First-principles data

We ran GGA-PBEsol on In on the Al site (10-fold site) in intermetallic Zr2Al3 [Fdd2] (substitution level 1/18) and found that its average DOS within approximately ±0.4 eV of the Fermi level is 0.585 states/eV per atom.